| Compound | Space group | System | Theory | Remark | Result |
|---|---|---|---|---|---|
| individual Ca atom on a free-standing 1H-MoSe$_2$ membrane with a defect cut from its upper face by removing one Mo and three Se atoms bonded to it | - | at the saddle point for penetration through the sheet | r2SCAN+rVV10 | the saddle is unconfirmed | distortion energy of the sheet 1.53 eV |
| ordered Hf$_{0.5}$Zr$_{0.5}$O$_2$ | Pc, No. 7 | pair made of a W substitutional on Hf and an O-site vacancy, polar orthorhombic phase, Hf and Zr in alternate (001) planes, charge +3, spin 1/2, on the O site with 2 Hf and 2 Zr at a mean 2.19 Å, about C1 symmetry, nucleus: O with 1 W at 1.98 Å and 2 Zr at 2.08 to 2.21 Å, 1.98 Å from the atom with the most spin | DD-PBE0 on HSE06 geometries | - | isotropic part of the ¹⁷O hyperfine tensor -2.48 MHz; anisotropic ¹⁷O hyperfine coupling constant b (A∥ = a + 2b) -8.43 MHz; local spin population from Voronoi analysis 0.062 electrons |
| hydroxylated ($\bar{1}$11) surface of monoclinic HfO$_2$ with 2.3 terminal and 2.3 bridging OH groups per nm² | - | C atom (bonded to O and Cr; one of 5 alike) of intact adsorbed Cr(CO)6, at a coverage of 0.76/nm² | r2SCAN on r2SCAN+rVV10 geometries | a bond of the surface opens | net Bader charge of the carbon atom in the ground state 0.89 e; peak-to-peak variation of the initial-state carbon 1s shift among like atoms 0.50 eV |
| α-cristobalite SiO2(101) with 4.9 single silanols per nm² | - | C atom (in CH3Cl3W; bonded to 3 H and W) of the adsorbed product of the step O-WCl4* + AlMe3 → O-WMeCl3* + AlMe2Cl (earlier: WCl5 binds at O-H and loses Cl as HCl), coverage 0.61 per nm² | r2SCAN ΔSCF on r2SCAN+rVV10 geometries | not checked against measurements; the product may have lower forms | C 1s core-level shift with respect to C bound to 3 H and Al in gaseous TMA 0.07 eV; C 1s BE shift (initial-state only, vs. C bound to 3 H and Al in Me3Al gas) 1.19 eV; ΔE$_{FS}$(C 1s) vs. C(3 H, Al) in AlMe3(g) -1.12 eV |
| InGaZnO$_4$ in the amorphous phase | - | In atom (bonded to 6 O; 3.74 Å from the defect) at an O vacancy holding one H (charge -1; as H on metal; the missing O was bonded to 3 In and 1 Zn; nearest metals In at 2.1 Å, In at 2.1 Å, In at 2.4 Å, Zn at 2.4 Å and Zn at 3.0 Å) | HSE06 on r2SCAN geometries | such values missed their lab check, which had only other elements; a learned potential made the glass; it may ionize in a larger cell; metals trap two of the electrons, and in HSE06 such forms are almost never as stable as charge +1 | ¹¹⁵In quadrupole coupling C_Q (eQV_zz/h) -206 MHz |
| bilayer of a-HfO$_2$ on top of a-InGa$_3$Zn$_2$O$_8$ | - | O atom (bonded to 1 H at 0.98 Å and 2 Hf at 2.22 to 2.40 Å; bonded to the added H; 0.7 Å into the amorphous InGa3Zn2O8 from the interface) at interstitial H (charge +1; 0.9 Å into the amorphous InGa3Zn2O8 from the interface) in a stack | r2SCAN ΔSCF on HSE06 geometries | atoms' shifts narrowly missed their lab check; one small model of the interface | O 1s CLS vs. the same atom with the defect absent 1.68 eV |
| atomic O adsorbed on Si-terminated IrSi(011) (axes b < a < c) precovered with 15.3 Si per nm² | - | 1.57 nm² cell | r2SCAN+rVV10//rev-vdW-DF2 | the same calculation in rev-vdW-DF2 missed its lab check on clean surfaces; the layer is metastable | E$_f$ (vs. H$_2$O(g), H$_2$(g)) -1.64 eV; change in adsorption energy relative to the clean surface (positive = weaker binding) -1.79 eV |
| hydroxylated monoclinic ZrO$_2$(001) with 7.5×10¹⁴ bridging OH/cm², after adsorbing 0.9×10¹⁴ HCl/cm² | - | removal of one surface atom as H2O(g), 1.07 nm² supercell | RPBE//r2SCAN+rVV10 | not checked against measurements; an upper bound | removal energy at the easiest site found, with any ligands taken from the surface 0.76 eV |
| Si–O bond cleavage in Si(C$_2$H$_5$)(CH$_3$)$_2$-OSiH$_3$ (silylated oxide or low-k film cluster model) by HF$_2$⁻ in aqueous solution | - | 3 additional explicit water molecules, 1 M etchant, associative mechanism | LC-ωPBE-D3(BJ)/SMD//B3LYP-D4 | this method missed its lab check; the change with temperature is unreliable | per-bond log10 TST rate (rate in s⁻¹) for 1 M etchant at T = 80 °C -2.8 |
| luzonite Ga3AlAs4 | P-43m | interstitial Fe, an ordered alloy, in the growth that favours it most, with chemical potentials relative to the elements of 0 eV for Fe | r2SCAN with HSE06 band edges | a lower state may be missing; the defect may not keep this charge in a larger cell; not checked against measurements | ΔE$_f$(q = +3) with the Fermi energy at the VBM 1.72 eV; ΔE$_f$(q = -1) with the Fermi energy at the VBM 4.87 eV |
| reaction Ru(MeCp)2* → Ru(cyclo[C(CH2)CHCHCHCH])(MeCp)* + H* on Ru(0001) precovered with 7.5 NH per nm² | - | supercell area of 1.59 nm² | harmonic transition-state theory on rev-vdW-DF2 | this method missed its lab check on clean surfaces' barriers; the layer has a lower arrangement that the search missed; any barrier to entering the layer is left out; may be too fast, as any rise to the separated fragments isn't counted | log10 of the reactive sticking coefficient at 300 °C, neglecting site blocking by the layer -3.9 |
| amorphous phase of Co$_{35}$W$_{65}$ | - | MQ model, ferromagnetic initialisation, without lattice vibrations, both spin channels conducting in parallel | LDA + Kubo-Greenwood on PBEsol geometries | the same calculation in PBEsol missed its lab check on glasses; spin mixing could raise it; not fully relaxed; a learned potential made the glass | residual resistivity 119 micro-ohm cm |
| the gas-phase abstraction SiH(N(CH3)2)3 + OH → SiH(N(CH2)(CH3))(N(CH3)2)2 + H2O | - | - | ωB97X-D3(BJ) | - | S(products) − S(reactants) at 298 K and 1 bar 18.1 J/(mol K); ΣZPE(products) − ΣZPE(reactants) -2.0 kJ mol⁻¹ |
| anatase-phase TiO$_2$ with 1 Ti replaced by B and 1 O replaced by F in a cell of 16 formula units | - | lowest-energy configuration found, relaxed to zero stress, space group P1, parent anatase axes with a ≤ b, single domain at 0 K and constant strain | r2SCAN+rVV10 with PBEsol's Born charges and ε∞ | this method missed its lab check; the cell is polar, so this may be a frozen ferroelectric's response | average static dielectric constant 42.6; zero-frequency relative permittivity along a 54.1; static relative permittivity along the b axis 47.8; static permittivity parallel to the c axis 25.9 |
| clean InP (110) facet | - | reaction GaCl3(g) → GaCl2* + Cl* (dissociative adsorption; GaCl2 goes to the P atom and Cl to the In atom) at two bonded surface atoms (bare In and bare P), 1.47 nm² supercell | r2SCAN+rVV10 | - | Bader charge of the reacting P atom at the transition state -0.90 e; Bader charge of the reacting In atom at the transition state 1.11 e; Bader charge of the reacting Ga atom at the transition state 1.30 e; Bader charge of the reacting Cl atom at the transition state -0.64 e |
| additional H atom in a-W$_{36}$Si$_{14}$N$_{50}$ | - | in one cell, at the highest saddle of the easiest endless path, with nearby atoms Si 1.63, W 1.76, N 2.09 Å away | r2SCAN | a learned potential made the glass | QTAIM charge on H -0.62 e; approximate partial volume of H 1.9 Å^3; Δr$_{max}$ over all host atoms (found for Si) 0.48 Å |
| single W adatom on Mo(110) with 0.25 ML Ir substituted into the top layer | - | - | transition-state theory on PBEsol with r2SCAN+rVV10's prefactor | not checked against measurements; the added element's arrangement is assumed; the prefactor is assumed, and may be tenfold off | Γ$_{ex}$ per path for adatom exchange with a surface atom at 25 °C 2.4e-16 s⁻¹; Γ$_{ex}$ per path for adatom exchange with a surface atom at 100 °C 1e-10 s⁻¹; Γ$_{ex}$ per path for adatom exchange with a surface atom at 250 °C 0.00027 s⁻¹; Γ$_{ex}$ per path for adatom exchange with a surface atom at 400 °C 1.0 s⁻¹ |
| aqueous cleavage of the Ge-Si bond of GeH2-Si on an edge of a ten-atom cage cut from silicon and capped with H, as on a (100) face, with Si elsewhere (a cluster model of SiGe) by F⁻ | - | extra explicit H2O: 3, etchant: 1 mol/L, pathway: direct, no adduct | r2SCAN-D4/SMD//B3LYP-D4 | this method missed its lab check | G(reactant complex) − G(separated reactants) at 25 °C 31.1 kJ mol⁻¹; Gibbs energy of the first transition state relative to the separated reactants (Ge-F forms, Ge-O forms and Ge-Si breaks, 25 °C) 155.5 kJ/mol; ΔG(separated reactants → intermediate) at 25 °C, with the bond cleaved and a new substituent on the central atom 149.2 kJ mol⁻¹; ΔG(TS2, Ge–F cleavage + H transfer) vs. separated reactants at 25 °C 144.7 kJ mol⁻¹; relative free energy of the product complex (PC) at 25 °C, with the sum of the isolated reactants set to zero 74.2 kJ mol⁻¹ |
| reaction Al(CH3)3* → Al(CH3)2* + CH3* on Al/Sc-terminated Al3Sc(111) precovered with 2.5 Me-amd per nm² | - | 2.03 nm² cell, Me-amd: N,N'-dimethylacetamidinate | RPBE//rev-vdW-DF2 | the barrier may be too high, as the path starts above the reactants' lowest state; the surface itself rearranges; the layer rearranges into a higher form than its reference, and a lower one may exist; the clean surface's cell may differ in width; the top lies below the separated reactants or products | transition-state destabilization relative to the clean surface, both energies referenced to the gas (positive = less stable) 0.65 eV |
| amorphous indium gallium zinc oxide with an atomic ratio of In:Ga:Zn = 2:1:2 | - | O atom (bonded to 1 In, 1 Ga and 1 Zn; 3.22 Å from the defect) at an O vacancy (charge +2; the missing O was bonded to 3 In; nearest metals In at 2.3 Å, In at 2.4 Å, In at 2.5 Å, Zn at 3.2 Å and In at 3.4 Å) | r2SCAN | not checked against measurements; a learned potential made the glass; includes a lasting rearrangement of the glass; without the cell's charged background, about 0.2 eV higher per unit of positive charge; with the core hole its sign may differ | initial-state ΔBE(O 1s) vs. the O mean in the defect-free film -0.29 eV; O 1s binding energy shift without final-state effects, relative to the same atom in the absence of the defect 0.24 eV |
| pristine In$_{0.5}$Ga$_{0.5}$As(110) | - | surface Ga atom (bonded to 3 As, and to F of the adsorbate; 0.4 Å below the adsorbate-free surface's top heavy atom) beside reacted XeF2 (split into Xe (with no bond to the surface), F (on Ga) and F (on As)), at a coverage of 0.69/nm² | HSE06 ΔSCF on r2SCAN+rVV10 geometries | its lab check passed, but had no case like this; the alloy is an ordered stand-in; other products may be lower | Ga 2p3/2 chemical shift referenced to the substrate's own Ga 2p3/2 line -0.11 eV |
| wurtzite gallium mononitride | - | pair made of a Mn substitutional on Ga and a Ga-site vacancy, charge 0, spin 5/2, about Cs symmetry, nucleus: Ga with 4 N at 1.92 to 1.95 Å, 5.54 Å from the atom with the most spin, mean of 2 alike | DD-PBE0 on HSE06 geometries | may be spin-contaminated; the isotropic part lacks core polarization | gallium-69 contact hyperfine constant -19.4 MHz; b(⁶⁹Ga) (axial hf term, A∥ = a + 2b) -0.20 MHz |
| subsurface carbon occupying an interstitial position in Al-terminated Al$_3$Ti(110) | - | 1.4 C/nm², most stable site at a depth of 2.15–5 Å | r2SCAN+rVV10 on rescaled rev-vdW-DF2 geometries | the same calculation in rev-vdW-DF2 missed its lab check on pure metals | E$_{abs}$(C) relative to gas-phase CH$_4$ minus 2 H$_2$ (negative = energetically favorable) 1.59 eV; E$_{rel}$ with respect to C_ads -0.80 eV |
| the reaction SiH3N(CH3)2* → N(CH3)2* + SiH3* on Si-terminated CoSi2(111) precovered with 5.4 Co per nm² | - | 1.12 nm² cell | r2SCAN+rVV10//rev-vdW-DF2 | the same calculation in rev-vdW-DF2 missed its lab check on clean surfaces' barriers; may include the slab's own magnetism | apparent activation energy relative to the gas-phase reactant -1.57 eV |